First-principles data

crystal & space group & functional & remark & heat of formation [eV per atom] & experiment \\
\hline
PdAuSn$_{2}$ & P-3m1 & rMS-RPBEl & doubtful: it includes the strain energy of another functional's geometry & -0.42 & - \\
AlIn$_{2}$GaTe$_{2}$SeS & Cm & optB86b-vdW & doubtful: it includes the strain energy of another functional's geometry & -0.44 & - \\
RbSr$_{2}$O$_{6}$At & R-3 & DFT (PBEsol) & - & -1.69 & - \\
PdPtAuCu$_{2}$ & Cm & DFT-LDA & doubtful: it includes the strain energy of another functional's geometry & -0.05 & - \\
monoclinic CsInI₂ & C2/c & DFT-LDA & doubtful: it relaxed to a cell whose proportions differ from the given one's by over 8% & -1.26 & - \\
IrPt & Pm-3m & DFT (PBEsol) & - & 0.43 & - \\
Sc$_{6}$TeSe$_{12}$ & R-3 & SOGGA & - & -1.20 & - \\
SrNbOsGa & F-43m & PET-MAD-S 1.6+D3(BJ) (machine-learned potential) & - & 0.30 & - \\
Pd$_{2}$Al & C2/m & optB88-vdW & doubtful: it includes the strain energy of another functional's geometry & -0.66 & - \\
Hf$_{3}$TiCN$_{3}$ & P4mm & r2SCAN+SOC & doubtful: it includes the strain energy of another functional's geometry & -1.72 & - \\
NaCa$_{2}$BiO & P4/mmm & WC & - & -1.70 & - \\
HfSn2Se5Te & Cm & DFT-LDA & doubtful: it includes the strain energy of another functional's geometry & -0.59 & - \\
Ta$_{2}$SiC & P6$_{3}$/mmc & SevenNet-0 (machine-learned potential) & - & -0.61 & - \\
ordered Mo$_{0.75}$W$_{0.25}$N$_{2}$ & P-6m2 & DFT (PBEsol) & doubtful: two programs disagree under PBEsol & -0.50 & - \\
CdSO4 & Cmcm & r2SCAN+D4 & doubtful: it includes the strain energy of another functional's geometry & -1.59 & CdSO4 (orthorhombic, Pmn21): formation enthalpy = -933 kJ/mol (298 K) \\
NbCu$_{3}$ & P6$_{3}$/mmc & WC & doubtful: it includes the strain energy of another functional's geometry & 0.15 & - \\
YGaGe$_{2}$ & P4/mmm & MACE-MPA-0 (machine-learned potential) & - & -0.46 & - \\
Cd$_{2}$HgBe$_{2}$S$_{5}$ & R3m & r2SCAN meta-GGA & - & -0.72 & - \\
Zn$_{2}$PbSiN$_{4}$ & Pm & PET-OMAD-S (machine-learned potential) & - & -0.08 & - \\
LaScNi$_{2}$Al$_{2}$ & P-3m1 & MACE-MPA-0 (machine-learned potential) & - & -0.54 & - \\
ordered Ta$_{0.5}$Nb$_{0.5}$W & Fm-3m & rMS-RPBEl & - & -0.08 & - \\
Sr$_{2}$In$_{2}$O$_{5}$ & P4/mmm & MS2 & doubtful: it includes the strain energy of another functional's geometry & -2.07 & - \\
ZrNb$_{5}$N$_{6}$ & R32 & DFT (PBEsol) & - & -1.36 & - \\
Ca$_{2}$AuAs & R3m & r2SCAN meta-GGA & - & -1.01 & - \\